Simulation summary

Ba2FeRh4B4 (space group Fmmm, no. 69) by r2SCAN → crystallographic density Dx 7.91 g/cm³, energy relative to competing phases 148 meV per atom, atomization energy per atom 5.40 eV per atom, density of states at the Fermi level 0.16 per eV per atom
VAg2As2 (space group C2/m, no. 12) by r²SCAN+rVV10 → crystallographic density Dx 8.43 g/cm³, energy relative to competing phases 34 meV per atom, atomization energy per atom 3.72 eV per atom, density of states at the Fermi level 0.19 per eV per atom
WCu (space group P-1, no. 2) by r2SCAN → crystallographic density Dx 14.85 g/cm³, energy relative to competing phases 61 meV per atom, atomization energy per atom 5.87 eV per atom, density of states at the Fermi level 0.37 per eV per atom
CrP2N5 (space group C2/c, no. 15) by r²SCAN+rVV10 → crystallographic density Dx 2.85 g/cm³, energy relative to competing phases 313 meV per atom, atomization energy per atom 4.59 eV per atom, density of states at the Fermi level 0.08 per eV per atom
CuFeSc2O5 (space group R3m, no. 160) by r²SCAN+U → crystallographic density Dx 4.44 g/cm³
Mg2MnNi2Ga (space group C2) by r2SCAN → crystallographic density Dx 5.51 g/cm³, energy relative to competing phases 85 meV per atom, atomization energy per atom 3.34 eV per atom, density of states at the Fermi level 0.59 per eV per atom
Ga7Ge2 (space group P-1, no. 2) by r2SCAN → crystallographic density Dx 5.80 g/cm³, energy relative to competing phases 24 meV per atom, atomization energy per atom 3.05 eV per atom, density of states at the Fermi level 0.14 per eV per atom
KCN (space group P41, no. 76) by r2SCAN → crystallographic density Dx 2.02 g/cm³, energy relative to competing phases 596 meV per atom, atomization energy per atom 4.32 eV per atom, density of states at the Fermi level 0.15 per eV per atom [experimental value: KCN (Fm-3m): density = 1.56 g/cm³ (given as specific gravity)]
Cu2Hg2SiSe5 (space group P-3m1, no. 164) by r²SCAN+rVV10 → crystallographic density Dx 7.48 g/cm³, energy relative to competing phases 188 meV per atom, atomization energy per atom 2.94 eV per atom, density of states at the Fermi level 0.31 per eV per atom
Ti2WO6 (space group P2/m, no. 10) by r²SCAN+U → crystallographic density Dx 6.33 g/cm³, energy relative to competing phases 22 meV per atom
LaYIrO5 (space group C2/m, no. 12) by r2SCAN → crystallographic density Dx 7.13 g/cm³, energy relative to competing phases 101 meV per atom, atomization energy per atom 6.32 eV per atom
Mo7C2 (space group Pmn21, no. 31) by r2SCAN → crystallographic density Dx 9.50 g/cm³, energy relative to competing phases 33 meV per atom, atomization energy per atom 6.13 eV per atom, density of states at the Fermi level 0.53 per eV per atom